Computed values

## ScCdAgI6 (space group P312, #149), anion: I
r²SCAN+rVV10 results
reaction energy for hydrolysis to HI: -0.13 eV per H₂O